Simulation summary

With r2SCAN, we obtain for CoSeS [P213] an energy of formation of -0.38 eV per atom. With r2SCAN, we obtain for C40 CrSi2 an energy of formation of -0.25 eV per atom. Measurements on it find a formation enthalpy of -100.5 kJ/mol (hexagonal, 298 K). Calculations on AgCo(SO4)2 [C2/m] (no spin) with r²SCAN+rVV10 yield an energy of formation of -1.26 eV per atom. Calculations on CsCO2F [P21/m] with r2SCAN yield an energy of formation of -1.96 eV per atom. Calculations on PbLa2Te [R-3m, No. 166] with r²SCAN+rVV10 yield an energy of formation of -1.36 eV per atom. With r2SCAN, we obtain for V2LiNaO6 [C2/c, No. 15] an energy of formation of -2.52 eV per atom. With r2SCAN, we obtain for Pd2MgCa2 [Immm, No. 71] an energy of formation of -0.66 eV per atom. With r2SCAN, we obtain for Co5SiB2 [I4/mcm, No. 140] an energy of formation of -0.25 eV per atom.